First-principles data

a-SiO$_2$ with OH (reconstructed) + 0.7 HCl nm⁻², recoil ejection of HCl from the surface, kick along the outward normal to the group HCl as a whole, which has no covalent bonds to the surface and whose Cl lies 0.22 Å below the highest atom, 1.45 nm² cell at 0 K, one trajectory after a recoil of 0.5007 eV / r2SCAN molecular dynamics (remark: a learned potential made the glass) / peak force opposing HCl ejection: 0.20 eV/Å / vertical displacement of HCl at maximum force: 1.47 angstrom / outgoing polar angle θ$_{out}$ of HCl at the point of escape: 31 ° / lateral kinetic energy of HCl as it clears the surface: 0.04 eV / KE_rot + KE_vib of HCl as it clears the surface: 0.00 eV / E$_{kin}$ of the slab at the instant the ejected HCl clears the surface: 0.01 eV